hafnium oxide HfO2 (Pca21, #29), cobalt at an interstitial site (Co_i) by HSE06 hybrid DFT (remark: this charge state isn't settled) → minimum Co–O interatomic distance in charge state -1 2.02 Å
bixbyite In2O3 (Ia-3), interstitial Mg, charge +2, no free-carrier scattering, 1e20 defects/cm³ by r2SCAN + T-matrix and Boltzmann transport (remark: this method missed its lab check on dopants that give free carriers; the defect's scattering is probably a little low) → κ_lat at 300 K with boundary scattering (L = 20 nm) 3.32 W m⁻¹ K⁻¹, κ_lat at 300 K with boundary scattering (L = 100 nm) 5.38 W m⁻¹ K⁻¹, κ_lat at 300 K with boundary scattering (L = 1000 nm) 9.11 W m⁻¹ K⁻¹
the gas-phase dissociative electron attachment e⁻ + C2HF3 → C2F3 + H⁻, parent molecule: trifluoroethylene by ωB97M-V//ωB97X-D3(BJ) (remark: not checked against measurements) → thermochemical threshold at 0 K 4.28 eV
Mo on Zr's site in amorphous Ru50Zr50, mean over sites by r2SCAN meta-GGA (remark: not checked against measurements; a learned potential made the glass; only 1 site gave a value) → E_sub (vs. bulk Mo and bulk Zr) 1.63 eV